Simulation summary

According to HSE06+BSE, K2NiF4-type Ca2GeO4 [#139] has a R(589 nm) of 11.42 % and a n(589 nm) of 2.021.